1. GeAs2Te4 (space group R-3m), Sb substituting for As, 1 in 8: r2SCAN+rVV10 lattice constant a 4.109 angstrom, unit-cell edge length c 40.64 angstrom, average bond length at the dopant site (6 nearest neighbors) 3.029 angstrom, ΔV$_{atom}$/V$_{atom}$ 1.506 %
2. FeSb$_{2}$O$_{6}$ (space group P4$_{2}$/mnm, #136): N12 D(E) averaged from about 0.4 eV below to about 0.4 eV above E$_{F}$ 0.251 states/eV per atom, spin polarization ratio near the Fermi energy -87.04 %, highest spin moment of any atom 3.578 μ_B
3. HfPdGe (space group P63mc), neutral Pd-on-Ge antisite, 36-atom cell, from the pure elements: hybrid DFT (HSE06) (remark: doubtful: it includes the strain energy of another functional's geometry) ΔE$_{f}$ 1.36 eV
4. VAl2Cl8 (space group C2/c), neutral V-on-Al antisite, 44-atom cell: r2SCAN+D3(BJ) average outward movement of the atoms coordinating the defect site 0.086 angstrom, maximum change in position of a host atom 0.151 angstrom
5. skippenite (Bi$_{2}$Se$_{2}$Te), carbon at the selenium position, 1 in 14: rVV10 (remark: doubtful) substitution energy E$_{sub}$ 5.22 eV
6. AgW$_{4}$ (space group I4/m, #87), cadmium at the silver position, 1 in 5: DFT-PBEsol substitution energy E$_{sub}$ -0.20 eV
7. Ga$_{2}$InScN$_{4}$ (space group C2/m, #12), cadmium at the gallium position, 1 in 8: hybrid DFT (HSE06) calculated largest spacing between adjacent energy levels near the Fermi level 2.370 eV, calculated HOMO-LUMO gap 0.000 eV
8. ZnIr$_{4}$Nb$_{3}$ (space group P4/mmm, #123): DFT (r2SCAN) D(E) averaged from about 0.2 eV below to about 0.2 eV above E$_{F}$ 0.760 states/eV per atom